| Formula | Case | Functional | Remark | Result |
|---|---|---|---|---|
| 4H-SiC | complex formed by a sulfur dopant on a carbon site and a hydrogen interstitial defect (S$_\text{C}$–H$_\text{i}$), 4H polytype, charge +1, on the C site with 4 Si at 1.89 Å, atom: S with 4 Si at 2.17 to 2.34 Å, part of the defect | PBEsol ΔSCF on r2SCAN geometries | such values missed their lab check, which had only other elements | S 2p binding energy minus that of sulfur substituting for carbon in charge state +2 -0.78 eV |
| cubic diamond (C) | complex formed by a substitutional nitrogen dopant and a substitutional sulfur dopant (NC–SC), charge +1, atom: S with 3 C at 1.67 to 1.68 Å and 1 N at 2.15 Å, part of the defect | HSE06 ΔSCF on r2SCAN geometries | such values missed their lab check, which had only other elements; one k-point can split like atoms by about 0.3 eV | S 2p binding energy minus that of sulfur substituting for carbon in charge state +2 -3.81 eV |
| β-Ga$_{2}$O$_{3}$ | complex formed by a sulfur dopant on an oxygen site and a gallium vacancy (SO–VGa), charge -3, on the Ga site with 4 O at 1.84 to 1.87 Å, the Ga site with 4 O at 1.84 to 1.87 Å, the Ga site with 4 O at 1.84 to 1.87 Å and the O site with 3 Ga at 1.84 to 1.94 Å, atom: S with 2 Ga at 2.23 Å and 1 O at 2.88 Å, part of the defect | PBEsol ΔSCF on r2SCAN geometries | such values missed their lab check, which had only other elements | S 2p binding energy minus that of sulfur substituting for oxygen in charge state 0 -1.90 eV |